Simulation summary

HSE06+SOC gives electron transport in γ′-GaSe a Seebeck coefficient at 300 K and a carrier concentration of 1e+18 cm⁻³ of -252 μV K⁻¹, a Seebeck coefficient at 300 K and a carrier concentration of 1e+19 cm⁻³ of -103 μV K⁻¹, a Seebeck coefficient at 300 K and a carrier concentration of 1e+20 cm⁻³ of -84 μV K⁻¹ and a Seebeck coefficient at 300 K and a carrier concentration of 1e+21 cm⁻³ of -45 μV K⁻¹.
r2SCAN+rVV10 predicts that CdInSbTe (space group R3m) has a specific isochoric heat capacity cv at T = 298 K of 0.203 kJ/(kg K).
r²SCAN predicts that GaAl(BO₃)₂ (space group R3̄) has a single-axis rms displacement u_rms (Ga, 298 K) of 0.056 Å, a single-axis rms displacement u_rms (Al, 298 K) of 0.056 Å, a single-axis rms displacement u_rms (B, 298 K) of 0.059 Å and a single-axis rms displacement u_rms (O, 298 K) of 0.061 Å.
r²SCAN predicts that Bi₂ScAlO₆ (space group P2₁/c) has a clamped-ion dielectric permittivity ε(∞) of 6.14, an index of refraction (n) of 2.48, a double refraction of 0.058, a R (below Eg) of 0.181, an αe of 18.0 Å³ per formula unit and a maximum polar LO phonon wavenumber of 637 cm^-1.